Simulation summary

Within HSE06 hybrid DFT, ordered Zn0.5Cd0.5S0.25Te0.75 (C2) is found to have a longitudinal acoustic velocity (polycrystalline average) of 3.710 km/s, a transverse elastic wave velocity in the polycrystal of 1.928 km/s and an elastic-constant Debye temperature TD of 208.2 K.

Pt3Ta (Pm-3m) was studied in MACE-MPA-0 (machine-learned potential) (remark: without LO-TO splitting), where its highest-frequency Γ mode without LO–TO splitting equals 157 1/cm.

NbF4 (I4/mmm) was studied in optB86b-vdW, where its electronic DOS in a window of about ±0.4 eV centered on the Fermi energy equals 0.673 states/eV per atom.

Ga3ZnY3Ge2 (P-62m) was studied in AM05, where its electronic DOS in a window of about ±0.2 eV centered on the Fermi energy equals 0.348 states/eV per atom.

Within PET-OMAD-S (machine-learned potential), Zn2MgSrGe2 (P-3m1) is found to have an E_form of -0.36 eV/atom.

LaH2Br (R-3m) was studied in DFT-LDA, where its hole effective mass mh* harmonically averaged over directions equals 0.272 mₑ, its Hill shear modulus equals 23.07 GPa, its VRH-averaged elastic modulus E equals 57.97 GPa, its single-crystal elastic constant C11 equals 121.9 GPa and its single-crystal elastic constant C12 equals 37.46 GPa.

CuCa3Sr (Pm-3m) was studied in PET-OMAD-S (machine-learned potential), where its Hill shear modulus equals 11.99 GPa, its VRH-averaged elastic modulus E equals 30.53 GPa, its single-crystal elastic constant C11 equals 45.27 GPa, its single-crystal elastic constant C12 equals 11.04 GPa, its single-crystal elastic constant C44 equals 9.42 GPa and its polycrystalline Poisson's ratio ν (Hill average) equals 0.273.

Within HSE06 hybrid DFT, FeFrF6 (R-3m) (remark: without LO-TO splitting) is found to have a highest-frequency Γ mode without LO–TO splitting of 686 1/cm.